{"formula": "diamond cubic elemental silicon", "case": "divacancy (V2), net spin 0 μB at charge 0 and 1 μB at charge -1", "xc": "HSE06", "remark": "may be a broken-symmetry spin state; the spin is unsure; such barriers missed their lab check, and real ones can be far lower", "Marcus capture barrier (electron capture at charge 0) [eV]": 0.02, "Marcus capture barrier (hole capture at charge -1) [eV]": 0.42}
{"formula": "CH3 dissociation into CH2 and H on Al3Sc(111)", "xc": "non-spin-polarized r2SCAN+rVV10//rev-vdW-DF2", "remark": "the same calculation in rev-vdW-DF2 missed its lab check; these minima needn't be the lowest", "forward barrier from the local minimum just before the transition state [eV]": 1.016, "reverse barrier from the local minimum just after the transition state [eV]": 1.323}
{"formula": "orthorhombic YPdSi", "sg": "Pmmn, orthorhombic", "case": "r2SCAN structure, axes a < c < b", "xc": "r2SCAN + Boltzmann transport with a constant relaxation time", "remark": "this method missed its lab check on Hall coefficients for a constant mean free path; a component's sign depends on the scattering that is assumed; so anisotropic that a polycrystal's value can lie far from the mean", "ordinary weak-field Hall coefficient at 295 K (negative if electron-like) (field along a) [×10⁻¹⁰ m³/C]": 4.26, "ordinary weak-field Hall coefficient at 295 K (negative if electron-like) (field along b) [×10⁻¹⁰ m³/C]": 14.0, "ordinary weak-field Hall coefficient at 295 K (negative if electron-like) (field along c) [×10⁻¹⁰ m³/C]": 3.48, "ordinary weak-field Hall coefficient at 295 K (negative if electron-like) (averaged over directions) [×10⁻¹⁰ m³/C]": 7.26}
{"formula": "Ru", "sg": "Fm-3m", "case": "Sn on Ru's site at the coherent twin boundary on (111)", "xc": "r2SCAN", "remark": "this method missed its lab check; the reference site may not be converged", "change in the fault energy per 1% of sites (estimated for a dilute random solution) [mJ/m²]": 18.8}
{"formula": "amorphous HfO2 at a coverage of 6.7 OH/nm² after conversion of one O-H* site to O-Ru(EtCp)* by Ru(EtCp)₂ with release of EtCpH", "case": "H2 adsorbed, 1.19 nm² cell", "xc": "r2SCAN+rVV10", "remark": "not checked against measurements; one patch of a glass that a learned potential made; the adsorbed molecule has a nearly broken bond; the reference surface relaxed to a lower form", "molecular adsorption energy (negative if bound) [eV]": -0.27}
{"formula": "zinc-blende boron monophosphide", "case": "sodium at an interstitial site, charge +1, no free-carrier scattering, 1e20 defects/cm³, 300 K, relaxation-time approximation", "xc": "HSE06 (partly with r2SCAN force constants) + T-matrix and Boltzmann transport", "remark": "the same calculation in r2SCAN missed its lab check on dopants that give free carriers", "phonon frequency (below which 50% of the heat is carried) [THz]": 3.9, "phonon mean free path (below which 50% of the heat is carried) [nm]": 900}
{"formula": "gas-phase reaction Al(NiPr2)3 → AlH(NiPr2)2 + iPrN=CMe2", "xc": "PBE0-D3(BJ)", "remark": "not checked against measurements", "reaction enthalpy at 298 K [kJ/mol]": 130.2, "reaction entropy at 298 K and 1 bar [J/(mol K)]": 232}
{"formula": "amorphous In-Zn-O with In:Zn = 1:2", "case": "Zn atom (bonded to 4 O; 2.47 Å from the defect) at interstitial H (charge -1; as a hydroxyl; nearest metals Zn at 2.3 Å, Zn at 2.4 Å, Zn at 2.5 Å, In at 2.8 Å and Zn at 3.0 Å)", "xc": "HSE06 on r2SCAN geometries", "remark": "such values missed their lab check; a learned potential made the glass; metals trap two of the electrons, and in HSE06 such forms are almost never as stable as charge +1", "quadrupole coupling C_Q of ⁶⁷Zn [MHz]": 38.9}
{"formula": "Si3N4 in the amorphous state", "case": "reaction Si-N + H2S → Si-SH + H-N of one molecule with one Si-N bond, at one 1.74 Å bond picked as typical, with the attacked Si bonded to 4 N, and the leaving N to 3 Si at angles of 109° and 130° to the bond, in the product", "xc": "r2SCAN+rVV10", "remark": "a learned potential made the glass; other bonds change too; the attacked bond doesn't fully break", "distance from the attacked Si to the leaving N [Å]": 1.90, "distance from the attacked Si to the molecule's S [Å]": 2.34, "distance from the molecule's S to the transferred H [Å]": 3.64, "distance from the leaving N to the transferred H [Å]": 1.06}
{"formula": "intermediate minimum on the potential energy surface for the gas-phase ligand exchange ZnCl2 + Al(C2H5)3 → Zn(C2H5)Cl + Al(C2H5)2Cl", "case": "singlet, with both the old and the new bonds", "xc": "PW6B95-D3(BJ)//ωB97X-D3(BJ)", "remark": "not checked against measurements", "enthalpy at 298 K relative to the separated reactants [kJ/mol]": -111.4}
{"formula": "bare Cu(111) versus amorphous SiO2 with 4.1 OH per nm²", "case": "initial uptake of trimethylaluminium after the inhibitor bis(dimethylamino)dimethylsilane (100 Pa; a layer with a one-molecule gap in each cell wherever it stays), precursor at 10 Pa", "xc": "transition-state theory on r2SCAN+rVV10 (no better than guessing on published processes)", "remark": "this method missed its lab check on sticking probabilities; first steps on ideal surfaces, not a film's selectivity; one patch of a glass that a learned potential made; the limits are for a further step that takes 1 s or no time; the slab has a lower form; this approach missed its lab check on selectivity; uptake on Cu(111) may be too high; uptake on SiO2 may be too high", "lower limit of log10 of the uptake rate on Cu(111) over that on SiO2 (150 °C)": -2.2, "lower limit of log10 of the uptake rate on Cu(111) over that on SiO2 (250 °C)": -1.9, "lower limit of log10 of the uptake rate on Cu(111) over that on SiO2 (350 °C)": -1.6, "upper limit of log10 of the uptake rate on Cu(111) over that on SiO2 (150 °C)": 0.4, "upper limit of log10 of the uptake rate on Cu(111) over that on SiO2 (250 °C)": 1.1, "upper limit of log10 of the uptake rate on Cu(111) over that on SiO2 (350 °C)": 1.6}
{"formula": "amorphous oxide with a metal composition of In:Ga:Zn = 1:1:4", "case": "O atom (bonded to 1 In, 1 Ga and 2 Zn; 3.38 Å from the defect) at an O vacancy (charge 0; the missing O was bonded to 4 Zn; nearest metals Zn at 1.5 Å, Zn at 1.8 Å, Zn at 1.9 Å, Zn at 2.8 Å and Zn at 3.3 Å)", "xc": "LAK on r2SCAN geometries", "remark": "such values missed their lab check; a learned potential made the glass", "quadrupole coupling C_Q of ¹⁷O [MHz]": 1.49}